LaYAl2O6 [Imm2, No. 44] by AM05 -> conduction-band effective mass 0.82 m0
AuGaSSe [Pmm2, No. 25] by PBE+D3(BJ) -> electronic density of states near the Fermi level (within about 0.2 eV) 0.150 states/eV per atom, ⟨vF⟩ 3.262 10⁵ m/s
ordered In0.5Ga0.5Se0.75Te0.25 [P3m1, No. 156], applied [11-20]–[1-100] shear of +1.12% by PET-OMat-S+D3(BJ) (machine-learned potential) -> elastic strain energy 0.202 meV atom⁻¹, shear stress τ 0.234 GPa
MoS2, sheet by DFT (LDA) -> calculated band-gap energy 1.8 eV
MnMoN2 [P-6m2, No. 187], biaxially strained by +1% in the (11-20) plane by DFT-PBEsol -> calculated band-gap energy 0.0 eV
CdS [F-43m, No. 216], fixed CdSe cell by PET-OMat-S (machine-learned potential) (remark: without LO-TO splitting) -> highest optical phonon frequency at Γ 162 cm⁻¹; vs expt.: unstrained CdS (P63mc): zone-centre TO phonon = 244 cm⁻¹
ZrWMo2N4 [P-3m1, No. 164] by SevenNet-l3i5 (machine-learned potential) -> G_VRH 97.87 GPa, aggregate Young's modulus Y (VRH) 271.1 GPa, elastic constant C11 477.1 GPa, elastic constant C12 305.7 GPa, elastic constant C13 345.8 GPa, elastic constant C33 666.9 GPa
MoSeTe [P-6m2], -1% biaxial strain in the (0001) plane by PBE+D3(BJ) (remark: doubtful) -> ε∞ (isotropic average) 17.30, orientationally averaged refractive index in the long-wavelength limit 4.159
NbP [P63/mmc] by MS2 -> electronic density of states near the Fermi level (within about 0.2 eV) 0.646 states/eV per atom, ⟨vF⟩ 3.489 10⁵ m/s
cubic WO3, +1% biaxial strain parallel to (001), zero out-of-plane strain by PBE0@PBE -> calculated Eg^dir 3.744 eV; vs expt.: unstrained WO3 (P21/c): smallest direct gap = 3.5 eV (direct optical gap, photoelectrochemical)
Ga6TeS2Se3, sheet by HSE06@PBE -> calculated Eg^dir 2.839 eV
AlBN2 [R3m], +2% biaxial strain in the (0001) plane, other dimensions held by SevenNet-l3i5 (machine-learned potential) -> elastic strain energy 11.80 meV atom⁻¹, average in-plane stress (tensile positive) 10.77 GPa